Simulation summary

According to DFT (PBEsol), PbSnCo4Mn2 (space group P4/mmm) has an energy relative to the composition-weighted average of MnCo2Sn and MnCo2Pb in their Fm-3m forms of 1.018 meV per atom.